Simulation summary

Task: estimate the r²SCAN+rVV10 with HSE06 band edges result for the HfSeS/WSeS vdW heterojunction (remark: this method failed a lab check: barrier for holes).
Answer: VBO (bottom layer relative to the top layer) 0.232 eV